Simulation summary

ordered WGe0.5Si1.5 [Pm] (+3% uniaxial strain along [001]) was studied in SevenNet-l3i5 (machine-learned potential), where its E(ε) − E(0) equals 9.665 meV atom⁻¹ and its tension-positive uniaxial stress equals 6.807 GPa.
Within PBE, Pt6PbSb [P4/mmm] (-0.75% uniaxial strain along [110]) is found to have a computed E_g of 0.00 eV.